Computed values

crystal & case & method & remark & O 1s BE (vs. E$_{vac}$ of the adsorbate-free surface, one-point calibration to experiment) [eV] & ΔBE(O 1s) vs. the substrate peak [eV] \\
\hline
a-SiO$_2$ with OH coverage of 4.1 nm⁻² & surface O atom (bonded to Si, and to Sn of the adsorbate; 0.4 Å below the adsorbate-free surface's top heavy atom; one of 3 alike) beside the adsorbed product of the step O-H* + (O)2Sn(NMe2)2* → (O)3Sn(NMe2)* + HNMe2 (earlier: Sn(NMe2)4 binds at O-H and loses NMe2 as HNMe2, then the grafted group loses NMe2 as HNMe2 to another O-H), adsorbed at a surface density of 0.69 × 10¹⁴ per cm² & PBEsol ΔSCF on r2SCAN+rVV10 geometries & its lab check passed, but had no case like this; one small patch, and a learned potential made the glass; the surface is metastable, as it has a lower form; the product may have lower forms & 537.40 & -0.76 \\